| Crystal | Symmetry | System | Theory | Remark | Result | experimental value |
|---|---|---|---|---|---|---|
| ordered Sc0.5Ga0.5N | P4/mmm | uniaxial strain ∥ [110]: +0.8% | GGA-PBEsol | - | energy relative to the unstrained structure 0.597 meV per atom; uniaxial stress (tension positive) 2.248 GPa | - |
| Bi2Sb2Se3Te3 | R3m | (0001)-plane biaxial strain: -1% | PBE+D3(BJ) | - | strain along the (0001) plane normal 1.103 % | - |
| MnFe2 | P-3m1 | (0001)-plane biaxial strain: -4.5% | r²SCAN | - | volume 9 Å^3/atom | - |
| NaLaZr2O6 | Imm2 | - | GGA-PBEsol | - | unit cell dimension a 5.784 angstrom; length of lattice vector b 8.059 angstrom; unit cell dimension c 5.732 angstrom; crystal density 5.473 g cm⁻³; average nearest-neighbor distance 2.140 angstrom; d_min(Zr–first shell) 2.070 angstrom | - |
| CdSn2GeO4 | Cm | pressure: 1.5 GPa | optB88-vdW | doubtful | hole effective mass m_h* harmonically averaged over directions 1.648 m₀ | - |
| ordered Ge0.375Si0.625 | R3m | - | r²SCAN | - | heat of formation 0.0 eV per atom | - |
| Sc5AlN6 | C2/m | (001)-plane biaxial strain: -1% | PET-OMat-S (machine-learned potential) | - | energy relative to the unstrained structure 2.970 meV per atom; average in-plane stress (tensile positive) -4.362 GPa | - |
| rock-salt PbTe | Fm-3m | -1% biaxial strain in the (001) plane | GGA-PBEsol | - | lowest zone-centre optic mode frequency (negative when imaginary) 43.47 cm⁻¹ | - |
| ScLuAl2O6 | I-42m | - | GGA-PBE | doubtful: it includes the strain energy of another functional's geometry | heat of formation -3.1 eV per atom | - |
| Li2VNbO6 | R-3 | - | CHGNet 0.3.0 (machine-learned potential) | - | elastic constant C44 84.79 GPa; Poisson's ratio from the Hill-averaged bulk and shear moduli 0.270; polycrystalline longitudinal sound velocity 7.661 km s⁻¹; transverse acoustic velocity v_T in polycrystalline form 4.299 km s⁻¹; elastic-constant Debye temperature T_D 652.6 K | - |
| B11 TiCu | - | - | SevenNet-l3i5 (machine-learned potential) | - | lowest zone-centre optic mode frequency (negative when imaginary) 153.6 cm⁻¹ | - |
| Al3AsSb2 | Imm2 | (001)-plane biaxial strain: -1% | GGA-PBE | - | theoretical min. direct gap 1.046 eV | - |
| cubic PbF2 | - | (111)-plane biaxial strain: -1.5% | HSE06@PBE | - | theoretical min. direct gap 5.812 eV | unstrained PbF2 (cubic, Fm-3m): band gap 5.0 eV |
| Ta2Nb2ZrMoN6 | P-6 | keeping the Ta2Nb2VMoN6 lattice | TPSS | - | electronic density of states near the Fermi level (within about 0.4 eV) 0.119 states/eV per atom | - |
| Fe3CoNi8 | Pmmm | -0.75% biaxial strain in the (100) plane | GGA-PBEsol | - | unit cell dimension a 3.502 angstrom; length of lattice vector b 3.486 angstrom; unit cell dimension c 10.32 angstrom; crystal density 9.171 g cm⁻³; average nearest-neighbor distance 2.445 angstrom; d_min(Fe–first shell) 2.434 angstrom | - |
| Ge2Al2Te5 | P-3m1 | - | LDA | - | volume 26 Å^3/atom | - |
| ScAlO3 | R3c | pressure: 2 GPa | MACE-MPA-0 (machine-learned potential) | - | lowest zone-centre optic mode frequency (negative when imaginary) 228.5 cm⁻¹ | - |
| antiperovskite Sc3InN | - | - | GGA-PBE | doubtful: it includes the strain energy of another functional's geometry | heat of formation -1.1 eV per atom | - |
| YSc2In2N5 | R-3m | - | PW91 | doubtful: it includes the strain energy of another functional's geometry | heat of formation -1.2 eV per atom | - |
| ZnAl2SnO6 | P-3m1 | +2% biaxial strain in the (0001) plane, other dimensions held | SevenNet-l3i5+D3(BJ) (machine-learned potential) | without LO-TO splitting | highest-frequency Γ mode without LO–TO splitting 857 cm⁻¹ | - |
| CaHfAl5Sb5 | Cm | - | GGA-PBEsol | - | volume 23 Å^3/atom | - |
| ZrTi3Si8 | Amm2 | +1.5% uniaxial strain along [100] | GGA-PBEsol | - | theoretical bandgap energy 0.0 eV | - |
| TaV3C4 | Cmmm | - | GGA-PBEsol | - | theoretical bandgap energy 0.0 eV | - |
| cubic SrSnO3 | Pm-3m | - | rigid-ion Morse (force field) | - | modulus of rigidity (Hill average) 92.96 GPa; Young's modulus (Voigt–Reuss–Hill average) 232.4 GPa; elastic constant C11 288.3 GPa; elastic constant C12 88.62 GPa; elastic constant C44 88.62 GPa; Poisson's ratio from the Hill-averaged bulk and shear moduli 0.250 | - |